When tetragonal TlCrBrCl₂ (space group P4/mmm) is calculated with r2SCAN+U+rVV10, the optical absorption per unit volume of a small spherical particle in water between 400 and 700 nm is 0.80 μm²/μm³ and the optical absorption per unit volume of a small spherical particle in water between 700 and 1350 nm is 18 μm²/μm³.

When orthorhombic CrNi₂Si₃ (space group Pmc2₁) is calculated with DFT-r2SCAN, the optical absorption per unit volume of a small spherical particle in water between 400 and 700 nm is 10 μm²/μm³ and the optical absorption per unit volume of a small spherical particle in water between 700 and 1350 nm is 4.2 μm²/μm³.